First-principles data

We ran DFT (r2SCAN) on Si: the Si(001) surface with 1 B and 1 C added, structure ea79cd and found that its total energy change from the initial state is -2.01 eV.